{"formula": "monoclinic GeSe4SiTe6Y12", "sg": "No. 12", "xc": "DFT (PBEsol)", "heat of formation [eV per atom]": -1.54}